The reaction Si-Si + HBr → Si-Br + H-Si of one molecule with one Si-Si bond in amorphous Si40O70 cell representing SiOₓ at x = 1.75 (at one 2.38 Å bond picked as typical, with the attacked Si bonded to 3 O and 1 Si, and the leaving Si to 3 O and 1 Si at angles of 107°, 108° and 118° to the bond, with the molecule beside it, before it reacts) was studied in r2SCAN+rVV10 (remark: the glass is a bond-switching model), where its interatomic distance between the attacked and leaving silicon atoms equals 2.40 angstrom, its Si–Br distance (attacked atom to the molecule's Br) equals 3.79 angstrom, its distance of the transferred hydrogen atom from the molecule's bromine atom equals 1.45 angstrom and its r(leaving Si···transferred H) equals 5.38 angstrom.